1. amorphous SiO2 with 4.1 OH per nm², reaction O-Si(nPr)(OMe)2* + H2O → O-Si(nPr)(OH)(OMe)* + MeOH (co-reactant's ligand exchange; following O-H* + Si(nPr)(OMe)3 → O-Si(nPr)(OMe)2* + MeOH; the grafted Si is bonded to one O of the surface), 1.45 nm² cell: ωB97M-V//r2SCAN+rVV10 (remark: r2SCAN+rVV10 missed its lab check on barriers; one patch of a glass that a learned potential made) transition-state energy relative to the adsorbed state 1.08 eV, ETS − E(separated reactants) 0.75 eV, reverse reaction barrier relative to the adsorbed product state 0.90 eV, energetic span δE, max(Ej − Ei) with state j after state i, desorption included 1.08 eV
2. chlorine-passivated (2×1) reconstruction of the silicon (001) surface, outside the reaction site, reaction H2S(g) → SH* + H* (dissociative adsorption) at the two atoms of one dimer (bare Si and bare Si), 2.36 nm² supercell: rev-vdW-DF2//r2SCAN+rVV10 (remark: r2SCAN+rVV10 missed its lab check on barriers) transition-state energy relative to the adsorbed state 0.25 eV, ETS − E(separated reactants) -0.89 eV, reverse barrier 1.68 eV